Simulation summary

Bi2Sb2STe5, 2D slab | PBEsol | formation energy from the elements: -0.15 eV atom⁻¹
cubic ZrOsCoGa (F-43m) | PET-OMat-S (machine-learned potential) | bulk modulus B: 184 GPa
tetragonal GePb2C2Sn (I-4m2) | PET-OMat-S (machine-learned potential) | C11: 91.13 GPa | C12: 34.18 GPa | C13: 52.53 GPa | C33: 82.34 GPa | C44: -9.40 GPa
orthorhombic Ca2MnO3 (Immm), +1.2% uniaxial strain parallel to [010] | PBEsol+DMFT | calculated electronic band gap: 4.42 eV